Simulation summary

| formula | method | remark | saddle-point energy for passage through the sheet, referenced to the gas phase [eV] | permeation barrier from the physisorbed state [eV] |
|---|---|---|---|---|
| isolated O2 molecule on free-standing graphene with a di-vacancy rimmed by 4 substitutional N atoms | RPBE-D3(0) on r2SCAN+rVV10 geometries | r2SCAN+rVV10 missed its lab check on the few such cases measured; the gas bonds to the opening on its way, and may stay there; the molecule splits and forms again on the way; the molecule can also react with the sheet; partly strain, at r2SCAN+rVV10's lattice constant | 2.73 | 2.84 |